Calculated properties

- baddeleyite-type hafnium(IV) oxide, C–La complex (C_O–La_Hf), O site with Hf coordination number 3 and average bond distance 2.08 Å, supercell moment 1 μB for charge +2, 2 μB for charge +1, metastable atomic arrangement for charge +2: HISS (remark: it has rearranged away from the named sites; one charge is never the lowest (negative U); this method missed its lab check) (+2/+1) defect level above the top of the valence band 2.82 eV, (+2/+1) defect level below the bottom of the conduction band 3.76 eV
- InAlP2 in P-4m2, interstitial Ta: r2SCAN with HSE06 band edges (remark: a lower state may be missing; spin-orbit coupling matters here, and is left out; less sure for a partly filled d or f shell) (+2/+1) defect level above the top of the valence band 1.12 eV, (+2/+1) defect level below the bottom of the conduction band 1.15 eV, (+1/0) defect level above the top of the valence band 1.70 eV, (+1/0) defect level below the bottom of the conduction band 0.57 eV
- hexagonal boron nitride, B on the N site, spin magnetic moments of 1 and 0 μB in charge states +1 and 0, respectively: HISS (remark: this method missed its lab check) (+1/0) defect level above the top of the valence band 0.70 eV, (+1/0) defect level below the bottom of the conduction band 5.56 eV
- zinc-blende gallium monoarsenide, Si–vacancy complex (Si_As–V_As), spin magnetic moments of 1 and 0 μB in charge states +1 and 0, respectively: HSE (remark: one charge is never the lowest (negative U)) (+1/0) defect level above the top of the valence band 0.10 eV, (+1/0) defect level below the bottom of the conduction band 1.25 eV
- zinc-blende ZnS in F-43m, Al on Zn's site next to Al on Zn's site, in its lowest form at each charge: r²SCAN (remark: the pair may not be bound; not checked against measurements) (+2/0) defect level above the top of the valence band 2.53 eV, pressure coefficient of the energy separation from the VBM up to the (+2/0) level -21 meV/GPa, pressure coefficient of EC − ε(+2/0) 79 meV/GPa
- YAG (Y3Al5O12) in Ia-3d, Pb on Al's site, on the 16a site with 6 O neighbours at a mean 1.92 Å: G₀W₀@r2SCAN + r2SCAN relaxation energies (remark: spin-orbit coupling matters here, and is left out; the host's gap may be too narrow; not converged with the cell's size; not checked against measurements) (+1/−1) defect level above the top of the valence band 4.13 eV
- rhombohedral yttrium oxide fluoride, Pd incorporated on the Y sublattice: r2SCAN with HSE06 band edges (remark: less sure for a partly filled d or f shell; a charge may not be stable; the host's gap may be too narrow) (+1/0) defect level above the top of the valence band 1.66 eV, (+1/0) defect level below the bottom of the conduction band 4.98 eV, (0/−1) defect level above the top of the valence band 1.78 eV, (0/−1) defect level below the bottom of the conduction band 4.86 eV
- sphalerite zinc monoselenide, Ag incorporated on the Zn sublattice, global-minimum configuration found for each charge state: HSE (remark: not checked against measurements) (0/−1) defect level above the top of the valence band 0.38 eV, pressure coefficient of the energy separation from the VBM up to the (0/-1) level 4 meV/GPa, pressure coefficient of EC − ε(0/-1) 68 meV/GPa [experiment: ZnSe (F-43m): defect level above the valence band = 431 meV (for Ag, acceptor, approximate value, photoluminescence)]